Computed values

RPBE predicts that vacancy-trapped carbon in Co (P6_3/mmc, No. 194) (ferromagnetic, C next to 5 Co) has a vibrational energy ħω of C in the fixed host (lowest of three modes) of 41 meV, a vibrational energy ħω of C in the fixed host (middle of three modes) of 79 meV and a vibrational energy ħω of C in the fixed host (highest of three modes) of 81 meV.